Simulation summary

Calculations on the etch step *TaF3 + *F → TaF4(g) (the Ta is an adatom, and takes F from the terrace) on Ta(110) with 3.3 F/nm² on the terrace (lateral cell area of 1.23 nm²) with r2SCAN+rVV10 yield a Ta-F distance at the transition state (a bond that the reaction forms) of 3.02 Å, a Ta-F distance at the transition state (a bond that the reaction breaks, shorter of two) of 1.93 Å, a Ta-F distance at the transition state (a bond that the reaction breaks, longer of two) of 3.35 Å and a lower bound on the transition state's imaginary frequency of 52 cm-1.